DFT (PBEsol) run on Hg2SeTe (I212121) finished: ΔEf = -0.15 eV per atom
r2SCAN meta-GGA run on ZrCo₅ (F4̄3m, cubic) finished: ΔEf = -0.14 eV per atom
HSE06+D3(BJ) run on Nb3TeS5 (P31m) (remark: doubtful: it includes the strain energy of another functional's geometry) finished: ΔEf = -1.06 eV per atom
DFT-LDA run on In₃PAs₂ (Imm2, orthorhombic) (remark: doubtful: it includes the strain energy of another functional's geometry) finished: ΔEf = -0.21 eV per atom
optB88-vdW run on RuTeSe (P2/m, monoclinic) (remark: doubtful: it includes the strain energy of another functional's geometry) finished: ΔEf = -0.28 eV per atom
BLYP run on BaGaCuS₃ (Cmcm, orthorhombic) (remark: doubtful: it includes the strain energy of another functional's geometry) finished: ΔEf = -1.00 eV per atom
DFT (PBEsol) run on CuAuIn₃ (P2/m, monoclinic) finished: ΔEf = -0.06 eV per atom
r2SCAN meta-GGA run on MoNi₃Si₅ (P3m1, trigonal) finished: ΔEf = -0.28 eV per atom
DFT (PBEsol) run on LaNbB4 (P6/mmm) finished: ΔEf = -0.66 eV per atom
r2SCAN meta-GGA run on Y2BiO2 (I4/mmm) finished: ΔEf = -2.96 eV per atom
rev-vdW-DF2 run on VPtS₄ (P2/m, monoclinic) finished: ΔEf = -0.65 eV per atom
PET-MAD-S 1.6 (machine-learned potential) run on Ta₄Mo₃ (I4/mmm, tetragonal) finished: ΔEf = -0.20 eV per atom
r2SCAN meta-GGA run on ordered Sn₃.₅Ge₂.₅Pb (Cm, monoclinic) finished: ΔEf = 0.09 eV per atom
r2SCAN meta-GGA run on Na₂MgZrSeS₃ (P1, triclinic) finished: ΔEf = -1.66 eV per atom
r2SCAN meta-GGA run on Sc₂MnCuIn₄ (Amm2, orthorhombic) (remark: doubtful: it includes the strain energy of another functional's geometry) finished: ΔEf = -0.29 eV per atom
SevenNet-l3i5 (machine-learned potential) run on BaNiPdP₄ (I4̄m2, tetragonal) finished: ΔEf = -0.71 eV per atom
DFT-LDA run on Y3Sb2Se (Immm) (remark: doubtful: it includes the strain energy of another functional's geometry) finished: ΔEf = -1.44 eV per atom
PET-OMAD-S (machine-learned potential) run on Mg₂CdHg₂Te₅ (C222₁, orthorhombic) finished: ΔEf = -0.45 eV per atom
r2SCAN meta-GGA run on YZnGa₂ (P4/nmm, tetragonal) finished: ΔEf = -0.40 eV per atom
r2SCAN meta-GGA run on Ag2ZnSiS2Te2 (Pm) finished: ΔEf = -0.34 eV per atom
BEEF-vdW run on In₂Te₃ (diindium tritelluride) (P3m1, trigonal) finished: ΔEf = -0.11 eV per atom [experiment: In2Te3 (F-43m): formation enthalpy -191.6 kJ/mol, or -0.3972 eV/atom (298.15 K)]
MS1 run on TiPt₂CoGe₂ (P6̄m2, hexagonal) (remark: doubtful: it includes the strain energy of another functional's geometry) finished: ΔEf = -0.32 eV per atom
r2SCAN meta-GGA run on La₃S₄ (I4̄3d, cubic) (remark: doubtful: it includes the strain energy of another functional's geometry) finished: ΔEf = -2.47 eV per atom [experiment: formation enthalpy -401 kcal/mol, or -2.48 eV/atom (298 K)]
DFT (PBEsol) run on CaPdSn (P21/c) finished: ΔEf = -0.75 eV per atom
r2SCAN+SOC run on Ir₈Li₃HgGe₄ (I4/mmm, tetragonal) finished: ΔEf = -0.09 eV per atom
DFT (PBEsol) run on Mg4Ta2O9 (P-3c1), P-3c1 order with 17% unlike pairs finished: ΔEf = -2.74 eV per atom
DFT (PBEsol) run on FeIrMnGa (F4̄3m, cubic) finished: ΔEf = -0.14 eV per atom
r2SCAN meta-GGA run on Zr5SSe9 (P3m1) (remark: doubtful: it includes the strain energy of another functional's geometry) finished: ΔEf = -1.60 eV per atom
optB86b-vdW run on ZrSiO₄ (zirconium orthosilicate) (R3̄m, rhombohedral) finished: ΔEf = -2.65 eV per atom [experiment: ZrSiO4 (phase not stated): formation enthalpy -2033.4 kJ/mol (298 K)]
MACE-MPA-0 (machine-learned potential) run on Fe5Co2Ni5 (C2/m) finished: ΔEf = -0.02 eV per atom
RPA@r2SCAN run on TaB₁₂ (Fm3̄m, cubic) finished: ΔEf = 0.00 eV per atom
LAK run on rocksalt titanium monoxide finished: ΔEf = -2.42 eV per atom [experiment: formation enthalpy -519.7 kJ/mol (cubic, 298 K)]